According to r²SCAN+U, MnCaSi2O6(110) [No. 15] (O termination above Mn, from the bulk band edges) has an electron affinity χ of 2.22 eV.
According to HSE06 hybrid DFT, RuSbAs(011) [No. 31] (half a plane of Sb termination above As, from the bulk band edges) has an electron affinity χ of 4.80 eV.
At the r²SCAN+rVV10 level, the (010) face of silver copper titanium telluride (AgCuTiTe3) [No. 12] (AgCuTiTe3 termination above AgCuTiTe3, from the bulk band edges) shows an electron affinity χ of 4.96 eV.
At the HSE06 hybrid DFT level, the (100) surface of CuB2S4O16 [P-1] (ending in O over O, from the bulk band edges) shows an electron affinity χ of 5.94 eV.
According to r2SCAN meta-GGA, the (010) surface of K3LiP2O7 [C2221] (ending in Li over half a plane of K and 2 O, from the bulk band edges) has an electron affinity χ of -0.82 eV.
At the r²SCAN+rVV10 level, the (10-10) surface of Rb3Nb2Br9 [P63/mmc] (ending in Br over half a plane of Rb and 4 Br, from the bulk band edges) shows an electron affinity χ of 3.83 eV.
According to HSE06 hybrid DFT, the (110) face of barium phosphide (Ba3P4) [No. 43] (P termination above Ba, from the bulk band edges) has an electron affinity χ of 2.33 eV.
According to HSE06 hybrid DFT, the (011) face of lanthanum zirconium sulfide (La2ZrS5) [No. 62] (La termination above S, from the bulk band edges) has an electron affinity χ of 2.85 eV.